{"compound": "Na2SeI6", "space_group": "No. 70", "method": "r2SCAN+rVV10", "formation energy from the elements [eV atom⁻¹]": -0.60}
{"compound": "ZnMn2WO6", "space_group": "R3", "method": "r2SCAN+U+rVV10", "formation energy from the elements [eV atom⁻¹]": -2.04}
{"compound": "C26H22O2N6S16", "space_group": "No. 2", "method": "HSE06+D3", "formation energy from the elements [eV atom⁻¹]": 0.05}
{"compound": "Ba2AgC (barium silver carbide)", "space_group": "No. 12", "method": "r2SCAN", "formation energy from the elements [eV atom⁻¹]": -0.14}
{"compound": "Ba3Sm2O6 (barium samarium oxide)", "space_group": "No. 167", "method": "r2SCANh", "formation energy from the elements [eV atom⁻¹]": -3.18}
{"compound": "intermetallic CoNiPd2", "space_group": "No. 187", "method": "r2SCAN", "formation energy from the elements [eV atom⁻¹]": 0.09}
{"compound": "Ga4AsP3", "space_group": "P-43m", "method": "HSE06", "formation energy from the elements [eV atom⁻¹]": -0.50}
{"compound": "SrZnAl2S5", "space_group": "P21", "method": "r2SCAN", "formation energy from the elements [eV atom⁻¹]": -1.46}
{"compound": "AgRuCoScSr", "space_group": "No. 63", "method": "r2SCAN", "formation energy from the elements [eV atom⁻¹]": -0.07}
{"compound": "CaAlO2 (calcium aluminum oxide)", "space_group": "No. 7", "method": "r2SCAN", "formation energy from the elements [eV atom⁻¹]": -2.96}
{"compound": "GaSb3O6", "space_group": "P-1", "method": "r2SCAN+rVV10", "formation energy from the elements [eV atom⁻¹]": -1.51}
{"compound": "VNb4Ta18CrS16", "space_group": "No. 6", "method": "r2SCAN+rVV10", "formation energy from the elements [eV atom⁻¹]": -0.85}
{"compound": "NaCoTaS3", "space_group": "P3m1", "method": "r2SCAN", "formation energy from the elements [eV atom⁻¹]": -1.05}
{"compound": "Ag3ScZrTe5 (silver scandium zirconium telluride)", "space_group": "No. 20", "method": "r2SCAN+rVV10", "formation energy from the elements [eV atom⁻¹]": -0.62}
{"compound": "NaAuF2 (sodium gold fluoride)", "space_group": "No. 166", "method": "r2SCAN", "formation energy from the elements [eV atom⁻¹]": -1.89}
{"compound": "intermetallic Cr6CoGa3", "space_group": "No. 123", "method": "BEEF-vdW", "formation energy from the elements [eV atom⁻¹]": -0.01}
{"compound": "Li2Ni5MnO8", "space_group": "Immm", "method": "r2SCAN+U", "formation energy from the elements [eV atom⁻¹]": -1.57}
{"compound": "MnS (manganese sulfide)", "space_group": "No. 166", "method": "r2SCAN+rVV10", "formation energy from the elements [eV atom⁻¹]": -1.02, "experiment": "MnS (alabandite, Fm-3m): formation enthalpy = -51.15 kcal/mol (298 K)"}
{"compound": "Zr2NbMoN4 (zirconium niobium molybdenum nitride)", "space_group": "No. 31", "method": "r2SCAN", "formation energy from the elements [eV atom⁻¹]": -1.46}
{"compound": "LaMnF6 (lanthanum manganese fluoride)", "space_group": "No. 2", "method": "r2SCAN+U", "formation energy from the elements [eV atom⁻¹]": -3.62}
{"compound": "ScInSe3 (scandium indium selenide)", "space_group": "No. 13", "method": "r2SCAN+rVV10", "formation energy from the elements [eV atom⁻¹]": -1.31}
{"compound": "ZrSi3", "space_group": "Cmcm", "system": "no spin", "method": "r2SCAN", "formation energy from the elements [eV atom⁻¹]": -0.29}
{"compound": "Ca3Al2As4 (calcium aluminum arsenide)", "space_group": "No. 58", "method": "r2SCAN+rVV10", "formation energy from the elements [eV atom⁻¹]": -1.15}
{"compound": "Li2Ti2VN5 (lithium titanium vanadium nitride)", "space_group": "No. 15", "method": "r2SCAN", "formation energy from the elements [eV atom⁻¹]": -1.36}